bare Ru(0001) vs. a-SiO₂ (4.1 OH/nm²), initial uptake of RuO4 after the inhibitor trimethoxy(propyl)silane (100 Pa; a layer with a one-molecule gap in each cell wherever it stays), precursor partial pressure 10 Pa by transition-state theory on rev-vdW-DF2//r²SCAN+rVV10 (no better than guessing on published processes) (remark: this method missed its lab check on sticking probabilities; first steps on ideal surfaces, not a film's selectivity; one patch of a glass that a learned potential made; the limits are for a further step that takes 1 s or no time; the slab has a lower form; this approach missed its lab check on selectivity; uptake on Ru(0001) may be too high) -> lower limit of log10 of the uptake rate on Ru(0001) over that on SiO2 (150 °C) 12.2, lower limit of log10 of the uptake rate on Ru(0001) over that on SiO2 (250 °C) 10.7, lower limit of log10 of the uptake rate on Ru(0001) over that on SiO2 (350 °C) 9.6, upper limit of log10 of the uptake rate on Ru(0001) over that on SiO2 (150 °C) 24.7, upper limit of log10 of the uptake rate on Ru(0001) over that on SiO2 (250 °C) 23.1, upper limit of log10 of the uptake rate on Ru(0001) over that on SiO2 (350 °C) 21.9